First-principles data

| formula | symmetry | theory | remark | top zone-centre optical mode [cm-1] |
|---|---|---|---|---|
| SrTiSiO5 | #15 | r2SCAN meta-GGA | without LO-TO splitting | 966 |